monoclinic HfO2 (P21/c), La on Hf's site next to S on O's site, charge 0, spin 1/2, on the O site with 3 Hf at a mean 2.08 Å, about C1 symmetry, nucleus: O with 3 Hf at 2.10 to 2.15 Å, 2.55 Å from the atom with the most spin by r²SCAN on HSE06 geometries (remark: this charge is never the stable one; the sign means little, as η is near 1) -> quadrupole coupling eQVzz/h of ¹⁷O 1.31 MHz
alpha-quartz silica, Hg-for-Si substitution, charge -1, spin 1/2, about C2 symmetry, nucleus: O with 2 Si at 1.62 to 1.63 Å, 4.41 Å from the atom with the most spin, mean of 2 alike by r²SCAN on HSE06 geometries -> quadrupole coupling eQVzz/h of ¹⁷O -4.71 MHz, net spin on the atom (in its Voronoi cell) 0.015 electrons
monoclinic zirconia (P2$_1$/c), Mg-for-Zr substitution next to a Ta-for-Zr substitution, charge 0, spin 1/2, about C1 symmetry, nucleus: O with 3 Zr at 2.03 to 2.18 Å, 2.92 Å from the atom with the most spin by r²SCAN on HSE06 geometries (remark: this charge is never the stable one) -> quadrupole coupling eQVzz/h of ¹⁷O -0.94 MHz, net spin on the atom (in its Voronoi cell) 0.032 electrons
alpha-alumina, C-for-Al substitution next to a Ga-for-Al substitution, charge 0, spin 1/2, about C1 symmetry, nucleus: O with 1 C at 1.39 Å and 3 Al at 1.97 to 2.18 Å, 1.39 Å from the atom with the most spin by r²SCAN on HSE06 geometries (remark: this charge is never the stable one) -> quadrupole coupling eQVzz/h of ¹⁷O -9.12 MHz, net spin on the atom (in its Voronoi cell) 0.064 electrons
HfZrO4 (Pc), Si on Hf's site next to W on Hf's site, polar orthorhombic phase, Hf and Zr in alternate (001) planes, charge -1, spin 3/2, about C1 symmetry, nucleus: O with 2 Zr at 2.00 to 2.14 Å and 1 W at 2.06 Å, 2.06 Å from the atom with the most spin by r²SCAN on HSE06 geometries (remark: the sign means little, as η is near 1) -> quadrupole coupling eQVzz/h of ¹⁷O 2.17 MHz